Zr3TaSi2 [Fmm2], V_Ta⁰, 36-atom simulation cell / r2SCAN / mean outward shift of the defect site's first shell of neighbours: 0.021 Å / largest shift of a host atom: 0.087 Å
Cd4SnSe5 [I4/mmm] / EV93 / density of states within about 0.2 eV of the Fermi level: 0.124 states/eV per atom
Pt2CuAl6 [Immm], Pt_Cu⁰, 36-atom simulation cell / HSE06 / density of states within about 0.4 eV of the Fermi level: 0.338 states/eV per atom
MgIn2 [P-62m], (10-10) slab, 4.8 Å slab / PBEsol / surface energy: 0.61 J/m2
Ba6IrPtAu2 [R3], Hg_Au (site 2 of 2), Hg doping level: 7.14% / HSE06 / density of states within about 0.4 eV of the Fermi level: 0.567 states/eV per atom
MnSe [P63mc], (10-10) surface, 14.3 Å film / SCAN+rVV10 (remark: not the ground state; doubtful: it includes the strain energy of another functional's geometry) / surface energy: 0.52 J/m2
ScIrGa [Pnma], (100) slab, 9.5 Å slab / HISS / computed band gap: 0.00 eV
CoPt2Ge4 [C2/m], (110) surface, 9.5 Å film / PBEsol / density of states within about 0.2 eV of the Fermi level: 0.393 states/eV per atom